Calculated properties

Q: What does PBE+U give for AuSbO2 in R-3m?
A: The DOS near EF (about ±0.2 eV) is 0.573 states/eV per atom and the mean magnitude of the group velocity on the Fermi surface is 3.511 10⁵ m/s.

Q: What does LAK give for AuO2 (gold dioxide) in Fmmm?
A: The DOS near EF (about ±0.2 eV) is 0.758 states/eV per atom and the mean magnitude of the group velocity on the Fermi surface is 2.533 10⁵ m/s.

Q: What does GGA-PBE give for CuNi3In2 in P-6m2 ((0001)-plane biaxial strain: +1%, cell clamped out of plane) (remark: doubtful)?
A: The DOS near EF (about ±0.2 eV) is 0.488 states/eV per atom.

Task: estimate the GGA-PBEsol result for ZrTiS2Se2 in Pm ((100)-plane biaxial strain: +2.4%, cell clamped out of plane).
Answer: DOS near EF (about ±0.2 eV) 0.106 states/eV per atom

Task: estimate the PW91 result for MoReS4 in Pm (+0.5% uniaxial strain parallel to [100]).
Answer: DOS near EF (about ±0.2 eV) 0.521 states/eV per atom

Q: What does r²SCAN give for a sheet of VSnS4?
A: The DOS near EF (about ±0.2 eV) is 0.203 states/eV per atom, the spin polarisation of the electronic states near the Fermi level is 94.63 % and the maximum site-projected spin moment is 1.063 μ_B.

Q: What does AM05 give for bct elemental tin in I4/mmm (-3.6% uniaxial strain parallel to [100])?
A: The DOS near EF (about ±0.2 eV) is 0.530 states/eV per atom, the mean magnitude of the group velocity on the Fermi surface is 15.40 10⁵ m/s and the longitudinal stress in uniaxial tension (+) or compression (−) is -0.713 GPa.

Q: What does GGA-PBE give for PtPdSi in F-43m (+3% isotropic strain within the (001) plane)?
A: The DOS near EF (about ±0.2 eV) is 0.409 states/eV per atom, the mean magnitude of the group velocity on the Fermi surface is 7.516 10⁵ m/s and the mean biaxial stress (tension positive) is 6.798 GPa.

Task: estimate the PBE+D3(BJ) result for Cr4SeTe3 in P4mm (remark: not the ground state).
Answer: DOS near EF (about ±0.2 eV) 0.748 states/eV per atom, spin polarisation of the electronic states near the Fermi level 52.92 % and maximum site-projected spin moment 0.383 μ_B

Task: estimate the GGA-PBEsol result for W5Co3Pt2 in P4/mmm.
Answer: DOS near EF (about ±0.2 eV) 0.663 states/eV per atom

Task: estimate the GGA-PBE result for CoP4 (cobalt tetraphosphide) in Immm (external pressure of 12 GPa).
Answer: DOS near EF (about ±0.2 eV) 0.472 states/eV per atom

Q: What does GGA-PBEsol give for TaNbN2 in P-6m2 (+3% isotropic strain within the (0001) plane)?
A: The DOS near EF (about ±0.2 eV) is 0.231 states/eV per atom, the mean magnitude of the group velocity on the Fermi surface is 4.921 10⁵ m/s, the strain energy per atom is 42.23 meV/atom and the mean biaxial stress (tension positive) is 20.49 GPa.

Q: What does SCAN give for Mn3SnN in Pm-3m?
A: The DOS near EF (about ±0.2 eV) is 0.642 states/eV per atom, the spin polarisation of the electronic states near the Fermi level is -63.45 % and the maximum site-projected spin moment is 3.446 μ_B.
Measurements on Mn3SnN (T1 tetragonal (c/a > 1)) find an ordered moment of 3.5 μB (for Mn, Mn(III) site, approximate, preliminary data, neutron diffraction).

Task: estimate the BLYP result for HfV4C2N3 in R3m (external pressure of 8 GPa).
Answer: DOS near EF (about ±0.2 eV) 0.605 states/eV per atom

Task: estimate the GGA-PBEsol result for TaPtSe4 in P2/m.
Answer: DOS near EF (about ±0.2 eV) 0.562 states/eV per atom

Q: What does revPBE give for AlVGe2 in R3m (remark: doubtful)?
A: The DOS near EF (about ±0.2 eV) is 0.665 states/eV per atom.